Relaxed structures from a DFT study of these cases:
- an O vacancy with added 2 H near the interface of monoclinic HfO2(001) on amorphous SiO2
- an O vacancy near the interface of monoclinic HfO2(001) on amorphous SiO2

They can include metastable forms and reference structures, such as a clean host or a free molecule. Learned potentials proposed many of the starting structures, and made any amorphous part.

A periodic cell (H2Hf50O177Si39, charge +4), relaxed in r2SCAN:
268
Lattice="11.4649 0 0 0.1224 11.5557 0 0 0 26.6217" pbc="T T T"
O 10.524 1.83 0.113
O 0.552 4.065 0.056
O 2.95 8.614 0.099
O 7.995 8.83 0.084
O 3.486 11.318 0.073
O 1.218 6.722 0.241
O 6.234 4.124 0.285
O 2.85 2.295 0.494
O 9.695 5.317 0.502
O 0.66 9.312 0.514
O 7.513 0.276 0.586
Hf 5.752 11.4 0.588
O 5.533 7.001 0.751
Hf 10.063 9.015 0.949
Hf 3.623 6.771 0.97
Hf 0.837 2.239 1.195
Hf 7.833 4.5 1.221
Hf 4.783 3.171 1.306
Hf 9.182 0.781 1.376
Hf 2.477 10.102 1.519
Hf 0.182 5.575 1.558
Hf 6.894 8.008 1.637
O 1.256 0.317 1.772
O 8.393 2.705 1.835
O 3.713 4.888 1.78
O 5.923 9.751 1.878
O 10.705 7.36 2.015
O 5.547 1.477 2.337
O 10.205 10.707 2.415
O 0.985 3.784 2.54
O 7.825 6.188 2.452
O 3.366 8.377 2.578
O 8.683 8.691 2.72
O 10.893 1.76 2.753
O 6.385 4.049 2.82
O 1.757 6.28 2.816
O 3.914 10.982 2.782
O 3.6 2.845 3.206
O 10.367 5.109 3.224
O 8.183 0.557 3.261
O 1.311 9.742 3.264
O 5.961 7.602 3.48
Hf 0.298 0.007 3.621
Hf 7.227 2.312 3.641
Hf 2.719 4.622 3.647
Hf 9.572 6.984 3.679
Hf 4.923 9.372 3.707
Hf 4.063 1.07 3.98
Hf 10.943 3.368 4.124
Hf 6.405 5.716 4.123
Hf 1.851 7.945 4.086
Hf 8.764 10.327 4.063
O 2.021 0.809 4.412
O 4.405 5.418 4.475
O 6.752 10.037 4.481
O 8.946 2.994 4.57
O 11.307 7.564 4.58
O 5.946 1.338 5.04
O 1.387 3.651 5.104
O 8.295 5.947 5.116
O 10.632 10.565 5.055
O 3.727 8.267 5.151
O 11.239 1.492 5.375
O 6.69 3.816 5.385
O 2.141 6.102 5.414
O 9.034 8.421 5.386
O 4.464 10.74 5.351
O 3.688 2.088 5.897
O 10.586 4.461 5.936
O 1.458 9.013 5.91
O 8.381 11.402 5.916
O 6.04 6.665 6.032
Hf 1.7 1.769 6.23
Hf 6.389 11.009 6.245
Hf 8.583 4.094 6.308
Hf 4.02 6.413 6.315
Hf 10.952 8.679 6.294
Hf 10.005 0.451 6.698
Hf 5.411 2.796 6.666
Hf 0.869 5.091 6.72
Hf 7.775 7.396 6.738
Hf 3.201 9.683 6.689
O 2.214 11.472 7.032
O 4.457 4.581 7.113
O 6.867 9.213 7.157
O 9.2 2.347 7.304
O 11.458 6.913 7.27
O 10.968 10.324 7.635
O 6.367 1.12 7.69
O 1.737 3.406 7.72
O 8.67 5.721 7.758
O 4.085 8.017 7.761
O 4.896 10.589 7.937
O 0.199 1.321 8.035
O 7.117 3.676 7.979
O 2.527 5.978 8.041
O 9.446 8.221 8.074
O 8.869 0.106 8.538
O 4.399 2.486 8.54
O 2.08 9.331 8.517
O 11.181 4.715 8.616
O 6.717 7.099 8.643
Hf 1.239 11.145 8.835
Hf 7.996 1.918 8.891
Hf 3.456 4.285 8.913
Hf 5.738 8.872 8.915
Hf 10.385 6.571 8.992
Hf 4.894 0.658 9.237
Hf 0.339 2.942 9.324
Hf 7.201 5.292 9.323
Hf 9.389 9.858 9.318
Hf 2.596 7.584 9.409
O 2.874 0.335 9.619
O 5.212 5.005 9.805
O 7.437 9.486 9.87
O 0.593 7.174 10.056
O 11.225 10.41 10.151
O 6.752 0.892 10.316
O 9.704 2.118 10.342
O 2.141 3.28 10.271
O 9.057 5.569 10.38
O 4.472 7.835 10.377
O 7.483 3.442 10.51
O 2.937 5.673 10.61
O 5.191 10.314 10.576
O 0.688 1.191 10.666
O 9.823 8.102 10.874
O 4.546 1.699 11.049
O 2.135 8.931 11.118
O 11.325 3.969 11.196
O 8.961 10.933 11.172
Hf 10.477 0.353 11.413
Hf 2.611 1.347 11.394
Hf 9.319 3.896 11.498
Hf 4.853 6.037 11.532
O 6.853 6.306 11.482
Hf 7.069 10.47 11.698
Hf 6.34 2.28 11.811
Hf 0.313 8.301 11.796
Hf 3.844 9.619 11.929
Hf 1.652 4.657 11.976
Hf 8.556 7.188 12.258
O 5.275 4.023 12.428
O 2.801 11.234 12.367
O 1.591 6.821 12.567
O 7.621 8.846 12.622
O 11.349 10.447 12.618
O 2.726 2.995 12.778
O 7.357 0.66 12.973
O 8.08 2.965 12.984
O 4.05 7.806 12.977
O 9.38 5.173 13.061
O 5.342 10.72 13.146
O 3.476 5.372 13.2
O 10.57 7.238 13.313
O 9.932 1.242 13.507
Si 4.16 3.41 13.502
O 5.076 1.901 13.552
O 0.493 4.808 13.596
Si 2.876 6.844 13.577
Si 8.314 1.625 13.871
Si 10.674 5.683 13.975
O 1.247 9.046 14.014
Si 4.983 0.362 14.233
H 10.563 1.299 14.246
Si 0.285 10.377 14.162
H 7.839 5.694 14.46
O 7.865 6.66 14.51
O 3.51 0.399 14.838
O 0.984 0.007 14.884
O 3.985 3.668 15.044
O 10.428 10.123 15.021
O 2.524 7.14 15.128
O 8.059 1.761 15.443
O 5.987 0.314 15.48
O 10.431 5.402 15.547
Si 1.786 8.522 15.514
Si 2.495 11.335 15.761
O 2.74 9.733 15.967
Si 8.028 7.152 16.12
O 9.209 8.227 16.156
Si 6.726 1.425 16.408
O 0.445 8.458 16.381
Si 10.446 9.204 16.373
O 6.627 7.739 16.548
O 5.859 2.779 16.609
Si 4.456 3.622 16.588
O 4.595 5.174 16.981
O 8.485 5.916 17.054
O 2.319 0.479 17.167
Si 10.046 5.438 17.151
O 3.279 2.927 17.43
O 4.311 7.779 17.594
O 10.327 10.15 17.627
O 7.079 0.766 17.818
O 11.069 6.497 17.823
Si 5.826 8.356 17.82
O 6.16 9.931 17.809
O 2.27 6.088 17.949
Si 3.878 6.242 17.987
O 10.119 4.136 18.121
Si 2.705 1.644 18.228
Si 0.904 6.309 18.806
Si 6.943 11.001 18.768
O 1.321 1.952 18.962
O 3.872 1.139 19.189
O 6.343 7.799 19.244
Si 10.015 10.521 19.179
O 8.403 10.562 19.308
O 4.515 5.911 19.429
O 10.651 0.353 19.462
O 1.117 7.646 19.649
Si 10.615 4.19 19.72
O 0.551 5.021 19.715
O 5.967 11.232 20.023
Si 0.232 1.437 20.054
Si 5.84 6.538 20.129
O 10.639 9.373 20.121
O 7.067 5.506 20.22
O 10.816 2.742 20.372
Si 4.679 0.683 20.517
O 1.753 10.033 20.493
O 9.54 4.94 20.649
Si 0.638 8.848 20.592
O 5.481 1.93 21.131
O 1.042 0.868 21.337
Si 8.106 5.015 21.368
O 3.585 0.006 21.514
O 5.364 6.949 21.617
Si 2.139 11.146 21.629
O 7.577 3.553 21.891
O 5.098 4.311 21.997
O 0.542 8.364 22.128
Si 6.059 3.02 22.16
O 8.173 6.122 22.572
Si 4.968 5.782 22.665
O 1.759 10.495 23.077
O 3.485 5.897 23.224
Si 0.778 9.236 23.465
O 5.954 2.332 23.64
O 5.975 5.848 23.929
Si 7.403 6.569 23.94
O 10.825 9.742 24.026
O 7.189 8.145 24.209
O 10.185 0.66 24.319
O 11.171 2.988 24.424
O 1.772 4.492 24.389
O 3.514 1.393 24.542
O 8.326 10.41 24.494
Si 3.238 5.091 24.608
O 1.393 8.302 24.622
O 10.825 5.543 24.746
Si 4.83 2.356 24.782
Si 9.854 10.74 24.808
O 4.238 3.844 24.91
Si 0.355 4.324 25.055
Si 11.103 1.605 25.199
O 8.231 6.001 25.223
Si 7.331 9.379 25.249
O 1.149 1.105 25.694
Si 9.749 6.22 25.734
O 5.991 10.154 25.688
O 3.451 6.083 25.811
Si 2.79 1.087 25.952
O 10.196 7.726 26.014
Si 1.443 8.188 26.213
O 5.285 1.785 26.264
O 10.015 10.768 26.439

A periodic cell (H2Hf50O177Si39, charge +2), relaxed in r2SCAN:
268
Lattice="11.4649 0 0 0.1224 11.5557 0 0 0 26.6217" pbc="T T T"
O 10.5 1.85 0.103
O 0.531 4.093 0.053
O 2.901 8.655 0.096
O 7.956 8.848 0.096
O 3.457 11.338 0.082
O 1.19 6.746 0.228
O 6.173 4.17 0.291
O 2.799 2.313 0.508
O 9.664 5.328 0.522
O 0.61 9.331 0.516
O 7.471 0.28 0.607
Hf 5.704 11.417 0.637
O 5.483 7.025 0.758
Hf 3.571 6.8 0.954
Hf 10.015 9.039 0.963
Hf 0.796 2.259 1.206
Hf 7.779 4.522 1.222
Hf 9.141 0.808 1.386
Hf 4.742 3.208 1.356
Hf 2.427 10.124 1.535
Hf 0.146 5.602 1.571
Hf 6.846 8.021 1.658
O 1.206 0.337 1.772
O 8.332 2.72 1.811
O 3.634 4.917 1.757
O 5.874 9.761 1.885
O 10.656 7.382 2.009
O 5.497 1.483 2.361
O 10.154 10.723 2.408
O 0.936 3.801 2.541
O 7.773 6.2 2.454
O 3.314 8.389 2.573
O 10.838 1.779 2.743
O 8.635 8.706 2.722
O 6.322 4.062 2.813
O 1.697 6.303 2.823
O 3.871 10.999 2.781
O 3.566 2.881 3.227
O 10.339 5.141 3.231
O 8.153 0.586 3.273
O 1.267 9.767 3.273
O 5.916 7.62 3.491
Hf 0.243 0.032 3.638
Hf 7.168 2.329 3.658
Hf 2.654 4.65 3.673
Hf 9.522 7.005 3.694
Hf 4.865 9.387 3.729
Hf 4.004 1.087 4.005
Hf 10.888 3.386 4.135
Hf 6.348 5.729 4.143
Hf 1.797 7.965 4.108
Hf 8.703 10.342 4.08
O 1.963 0.831 4.406
O 8.885 3.051 4.525
O 4.348 5.442 4.467
O 6.69 10.065 4.466
O 11.251 7.593 4.574
O 5.893 1.356 5.036
O 1.334 3.672 5.1
O 8.244 5.969 5.111
O 10.58 10.583 5.057
O 3.672 8.287 5.156
O 11.178 1.508 5.354
O 6.628 3.829 5.373
O 2.087 6.116 5.412
O 8.977 8.434 5.381
O 4.404 10.761 5.35
O 3.625 2.084 5.906
O 10.528 4.45 5.946
O 1.397 9.012 5.923
O 8.319 11.378 5.92
O 5.986 6.655 6.043
Hf 1.629 1.777 6.262
Hf 8.515 4.108 6.314
Hf 3.959 6.419 6.341
Hf 10.886 8.684 6.319
Hf 6.322 11.015 6.269
Hf 9.941 0.465 6.702
Hf 5.35 2.801 6.681
Hf 0.808 5.101 6.746
Hf 3.137 9.703 6.719
Hf 7.723 7.405 6.76
O 2.141 11.479 7.03
O 4.388 4.584 7.112
O 6.781 9.202 7.131
O 9.068 2.32 7.196
O 11.37 6.913 7.246
O 6.275 1.114 7.662
O 1.673 3.409 7.709
O 10.917 10.335 7.656
O 8.606 5.72 7.757
O 4.034 8.017 7.765
O 4.829 10.584 7.934
O 0.134 1.334 7.991
O 7.051 3.685 7.965
O 2.468 5.98 8.03
O 9.392 8.251 8.057
O 8.836 0.127 8.532
O 4.335 2.496 8.537
O 2.038 9.354 8.52
O 11.145 4.744 8.625
O 6.676 7.104 8.659
Hf 7.951 1.939 8.893
Hf 3.363 4.274 8.926
Hf 5.694 8.877 8.935
Hf 1.133 11.155 8.869
Hf 10.305 6.588 9.014
Hf 4.814 0.663 9.246
Hf 9.391 9.897 9.348
Hf 0.203 2.939 9.352
Hf 7.113 5.276 9.352
Hf 2.544 7.598 9.421
O 2.782 0.354 9.594
O 5.124 4.993 9.812
O 7.421 9.523 9.818
O 9.68 2.356 10.036
O 0.549 7.183 9.98
O 11.249 10.239 10.225
O 6.689 0.893 10.266
O 2.053 3.254 10.278
O 8.974 5.551 10.386
O 4.445 7.809 10.383
O 7.37 3.421 10.496
O 0.543 1.099 10.615
O 2.858 5.665 10.608
O 5.154 10.296 10.551
O 9.754 8.027 10.803
O 4.448 1.67 11.047
O 2.122 8.886 11.101
O 11.276 3.944 11.244
O 8.99 10.955 11.187
Hf 2.494 1.318 11.397
Hf 9.24 3.827 11.48
O 6.768 6.239 11.498
Hf 4.765 6.002 11.574
Hf 10.58 0.177 11.746
Hf 0.235 8.329 11.745
Hf 7.062 10.454 11.677
Hf 6.284 2.22 11.831
Hf 3.829 9.563 11.928
Hf 1.604 4.648 11.993
Hf 8.517 7.115 12.218
O 2.831 11.206 12.315
O 5.173 3.935 12.475
O 1.503 6.882 12.578
O 7.614 8.798 12.555
O 11.374 10.161 12.719
O 2.628 2.949 12.798
O 7.202 0.623 12.892
O 8.033 2.885 12.893
O 9.351 5.133 13.041
O 4.024 7.758 12.975
O 5.353 10.566 13.12
O 3.364 5.39 13.193
O 10.513 7.223 13.267
O 0.424 0.753 13.434
Si 4.091 3.23 13.506
Si 8.528 1.435 13.626
O 4.912 1.73 13.554
O 0.472 4.817 13.62
Si 2.789 6.868 13.581
Si 10.63 5.678 13.941
H 0.42 1.492 14.056
Si 4.986 0.181 14.231
O 1.604 9.425 14.158
Si 0.554 10.765 14.273
H 7.77 5.655 14.484
O 7.844 6.619 14.472
O 3.696 11.505 14.919
O 3.932 3.602 15.025
O 10.573 10.473 14.997
O 2.437 7.183 15.122
O 8.144 1.657 15.235
O 6.05 0.222 15.422
O 10.379 5.409 15.52
Si 1.808 8.613 15.579
O 1.283 11.472 15.633
O 9.18 8.434 15.726
Si 8.101 7.29 15.994
Si 6.863 1.371 16.224
O 0.34 8.508 16.221
Si 10.418 9.37 16.159
Si 2.764 11.118 16.172
O 5.962 2.73 16.44
Si 4.568 3.578 16.507
O 6.685 7.803 16.473
O 2.812 9.511 16.463
O 4.731 5.141 16.871
Si 10.118 5.548 17.131
O 8.644 6.241 17.1
O 3.431 2.937 17.442
O 3.132 0.321 17.488
O 10.117 10.041 17.563
O 7.188 0.753 17.681
O 11.302 6.469 17.724
O 4.455 7.698 17.66
Si 5.952 8.318 17.821
O 6.253 9.894 17.837
O 2.45 6.002 18.021
Si 4.054 6.148 17.963
O 10.058 4.277 18.151
Si 2.938 1.689 18.332
O 1.378 1.8 18.706
Si 6.986 11.064 18.699
Si 1.047 6.257 18.791
Si 9.998 10.476 19.106
O 6.528 7.703 19.21
O 10.727 0.268 19.327
O 4.76 5.728 19.353
O 8.405 10.649 19.382
O 3.885 1.665 19.618
Si 10.668 4.186 19.696
O 0.625 4.975 19.682
O 1.186 7.581 19.676
O 5.897 11.375 19.84
Si 0.311 1.371 19.857
O 10.669 9.327 20.028
Si 6.017 6.44 20.086
O 10.894 2.676 20.175
O 7.257 5.437 20.276
Si 0.657 8.815 20.549
O 1.791 9.982 20.457
Si 4.747 0.764 20.64
O 9.701 4.859 20.802
O 1.138 0.862 21.164
O 5.726 1.734 21.462
Si 8.25 4.992 21.478
O 5.444 6.856 21.546
O 3.765 11.483 21.51
Si 2.176 11.125 21.56
O 5.186 4.217 22.001
O 7.702 3.56 22.063
O 0.511 8.387 22.104
Si 6.198 2.994 22.329
Si 5.016 5.713 22.609
O 8.253 6.151 22.639
O 1.72 10.533 23.017
O 3.525 5.847 23.146
Si 0.742 9.277 23.431
O 6.057 2.457 23.863
O 5.996 5.824 23.893
Si 7.399 6.588 23.966
O 10.788 9.787 23.99
O 7.143 8.159 24.23
O 10.145 0.694 24.321
O 11.202 3.001 24.415
O 1.728 4.623 24.376
O 8.29 10.42 24.494
O 3.536 1.436 24.575
Si 3.221 5.159 24.585
O 1.35 8.362 24.611
O 10.75 5.537 24.751
Si 9.818 10.766 24.803
Si 4.822 2.426 24.879
O 4.168 3.89 24.958
Si 0.333 4.36 25.059
Si 11.09 1.622 25.196
O 8.176 6.026 25.282
Si 7.289 9.404 25.269
O 1.132 1.1 25.671
O 3.446 6.205 25.74
O 5.955 10.188 25.704
Si 9.709 6.236 25.762
Si 2.768 1.109 25.965
O 10.161 7.744 26.011
Si 1.399 8.222 26.206
O 5.237 1.828 26.354
O 9.98 10.785 26.428

A periodic cell (H2Hf50O177Si39, charge +1, net moment 1 μB), relaxed in r2SCAN:
268
Lattice="11.4649 0 0 0.1224 11.5557 0 0 0 26.6217" pbc="T T T"
O 0.52 4.085 0.031
O 10.479 1.837 0.07
O 2.886 8.652 0.069
O 7.942 8.869 0.117
O 3.443 11.323 0.081
O 1.194 6.729 0.214
O 6.107 4.172 0.276
O 2.766 2.3 0.495
O 0.592 9.309 0.499
O 7.45 0.271 0.607
O 9.654 5.293 0.561
O 5.488 7.024 0.731
Hf 5.675 11.423 0.661
Hf 3.575 6.797 0.905
Hf 9.996 9.034 0.96
Hf 0.766 2.253 1.191
Hf 7.722 4.525 1.202
Hf 9.117 0.815 1.378
Hf 4.698 3.206 1.359
Hf 2.404 10.112 1.528
Hf 0.134 5.598 1.572
O 3.595 4.927 1.734
Hf 6.833 8.015 1.672
O 1.18 0.329 1.753
O 8.288 2.72 1.776
O 5.851 9.751 1.877
O 10.634 7.376 1.996
O 5.469 1.476 2.351
O 10.125 10.719 2.381
O 0.913 3.791 2.525
O 7.752 6.189 2.453
O 3.291 8.376 2.55
O 10.806 1.778 2.719
O 8.617 8.697 2.73
O 6.287 4.062 2.8
O 1.659 6.298 2.834
O 3.851 10.995 2.764
O 3.543 2.886 3.218
O 8.145 0.596 3.278
O 10.351 5.16 3.254
O 1.25 9.768 3.262
O 5.888 7.611 3.486
Hf 0.217 0.033 3.625
Hf 7.144 2.335 3.656
Hf 2.624 4.655 3.676
Hf 9.508 7.003 3.704
Hf 4.837 9.383 3.724
Hf 3.979 1.085 4.003
Hf 10.861 3.385 4.13
Hf 1.775 7.963 4.108
Hf 8.673 10.338 4.08
Hf 6.329 5.721 4.152
O 1.936 0.834 4.386
O 6.658 10.065 4.447
O 8.852 3.096 4.473
O 4.326 5.434 4.463
O 11.229 7.62 4.556
O 5.872 1.352 5.023
O 10.552 10.597 5.033
O 1.313 3.681 5.086
O 8.228 5.969 5.111
O 3.652 8.289 5.146
O 11.151 1.515 5.321
O 4.375 10.768 5.331
O 6.598 3.825 5.369
O 2.067 6.124 5.411
O 8.958 8.427 5.401
O 3.599 2.086 5.892
O 1.37 9.01 5.917
O 8.287 11.324 5.93
O 10.505 4.394 5.97
O 5.972 6.635 6.049
Hf 1.597 1.794 6.251
Hf 8.482 4.106 6.32
Hf 3.94 6.402 6.346
Hf 10.862 8.666 6.338
Hf 6.287 11.002 6.273
Hf 9.907 0.48 6.671
Hf 5.322 2.791 6.687
Hf 3.114 9.708 6.711
Hf 0.772 5.118 6.759
Hf 7.71 7.384 6.788
O 2.123 11.495 7.011
O 8.927 2.269 7.078
O 4.371 4.576 7.122
O 6.729 9.167 7.103
O 11.271 6.884 7.197
O 6.224 1.097 7.649
O 10.874 10.341 7.642
O 1.657 3.403 7.699
O 8.581 5.693 7.77
O 4.015 8.011 7.752
O 0.102 1.35 7.94
O 4.795 10.572 7.919
O 7 3.685 7.986
O 2.463 5.971 8.018
O 9.356 8.243 8.118
O 8.848 0.177 8.524
O 4.298 2.487 8.538
O 2.024 9.375 8.487
O 11.206 4.789 8.643
O 6.665 7.081 8.697
Hf 1.103 11.178 8.84
Hf 7.911 1.967 8.892
Hf 3.33 4.26 8.946
Hf 5.678 8.858 8.932
Hf 10.234 6.544 9.085
Hf 4.765 0.651 9.252
Hf 0.181 2.951 9.338
Hf 9.355 9.96 9.31
Hf 7.074 5.237 9.42
Hf 2.535 7.607 9.378
O 2.737 0.335 9.602
O 9.636 2.656 9.73
O 7.4 9.606 9.716
O 0.545 7.248 9.803
O 5.048 4.96 9.879
O 11.258 10.166 10.207
O 6.633 0.895 10.255
O 2.055 3.234 10.296
O 8.905 5.446 10.404
O 4.443 7.784 10.39
O 7.321 3.363 10.548
O 5.138 10.295 10.512
O 0.47 1.033 10.564
O 2.758 5.698 10.652
O 9.787 7.783 10.963
O 2.147 8.902 11.038
O 4.375 1.636 11.071
O 8.968 10.979 11.148
O 11.298 3.905 11.265
Hf 2.387 1.285 11.421
Hf 9.269 3.663 11.58
Hf 4.627 6.007 11.634
O 6.649 6.139 11.554
Hf 0.219 8.431 11.556
Hf 7.049 10.497 11.619
Hf 6.191 2.239 11.827
Hf 10.74 11.542 11.843
Hf 3.84 9.573 11.905
Hf 1.561 4.598 12.046
Hf 8.319 6.982 12.311
O 7.467 8.754 12.32
O 2.841 11.186 12.336
O 5.022 3.9 12.558
O 1.19 7.012 12.715
O 10.972 9.817 12.74
O 2.563 2.895 12.811
O 7.166 0.704 12.905
O 7.846 3 13.004
O 9.621 5.213 13.025
O 3.848 7.806 12.965
O 5.396 10.55 13.091
O 3.18 5.507 13.237
O 0.385 0.771 13.364
H 9.422 0.594 13.632
O 4.797 1.629 13.628
Si 3.999 3.1 13.567
Si 2.57 6.981 13.605
Si 8.339 1.605 13.757
H 10.955 2.244 13.759
O 10.192 2.874 13.774
O 0.634 4.656 13.816
Si 10.559 4.486 14.17
Si 5.016 0.085 14.27
O 8.199 6.948 14.293
O 1.496 9.895 14.372
Si 0.709 11.335 14.634
O 3.847 11.135 15.049
O 3.768 3.531 15.062
O 2.3 7.48 15.117
O 10.743 10.992 15.322
O 6.101 0.229 15.437
O 8.059 1.799 15.354
Si 1.612 8.857 15.636
O 9.02 9.013 15.625
O 10.267 4.656 15.734
O 1.477 0.493 15.805
Si 8.33 7.548 15.77
O 0.111 8.622 16.167
Si 10.345 9.695 16.21
Si 6.78 1.421 16.296
Si 2.894 11.213 16.34
O 5.83 2.735 16.478
Si 4.47 3.628 16.511
O 6.891 7.699 16.474
O 4.672 5.209 16.741
O 2.49 9.678 16.735
O 9.192 6.673 16.845
Si 10.277 5.516 17.115
O 0.267 6.166 17.402
O 3.454 0.431 17.567
O 3.397 3.075 17.574
O 4.665 7.741 17.68
O 10.098 10.153 17.712
O 7.123 0.825 17.754
Si 6.2 8.282 17.804
O 6.461 9.867 17.832
Si 4.248 6.194 17.963
O 2.689 6.112 18.295
Si 3.038 1.756 18.423
O 9.966 4.593 18.43
O 1.466 1.691 18.747
Si 1.167 6.317 18.743
Si 6.986 11.102 18.742
O 5.119 5.636 19.206
O 6.755 7.693 19.225
Si 9.967 10.628 19.235
O 10.687 0.428 19.432
O 0.988 7.76 19.438
O 8.382 10.816 19.522
O 3.94 1.79 19.746
O 0.676 5.186 19.791
O 5.803 11.336 19.811
Si 0.368 1.446 19.918
Si 10.746 4.362 19.864
Si 6.234 6.416 20.072
O 11.073 2.829 20.188
O 10.627 9.507 20.195
O 7.477 5.455 20.386
O 1.797 10.039 20.449
Si 0.632 8.893 20.512
Si 4.774 0.778 20.689
O 9.867 4.868 21.122
O 1.152 0.907 21.242
O 5.849 1.662 21.505
O 5.497 6.791 21.479
Si 2.183 11.15 21.587
O 3.773 11.513 21.552
Si 8.362 4.992 21.658
O 5.24 4.165 21.961
O 0.585 8.357 22.047
O 7.76 3.554 22.181
Si 6.252 2.961 22.361
Si 5.037 5.666 22.549
O 8.289 6.149 22.811
O 1.724 10.511 23.024
O 3.533 5.799 23.061
Si 0.743 9.242 23.395
O 6.039 2.458 23.895
O 5.961 5.79 23.879
O 10.773 9.752 23.925
Si 7.343 6.565 24.073
O 10.146 0.663 24.289
O 1.664 4.738 24.344
O 7.074 8.133 24.308
O 11.245 2.968 24.388
Si 3.194 5.178 24.527
O 8.283 10.38 24.472
O 3.514 1.41 24.569
O 1.321 8.328 24.592
O 10.637 5.467 24.756
Si 9.817 10.73 24.766
Si 4.78 2.423 24.881
O 4.086 3.871 24.91
Si 0.301 4.356 25.043
Si 11.086 1.592 25.173
Si 7.268 9.414 25.294
O 8.079 6 25.423
O 1.116 1.054 25.659
O 3.466 6.227 25.673
O 5.941 10.215 25.707
Si 9.655 6.197 25.804
Si 2.746 1.087 25.961
O 10.118 7.707 26.009
Si 1.385 8.206 26.19
O 5.194 1.831 26.357
O 9.981 10.756 26.389
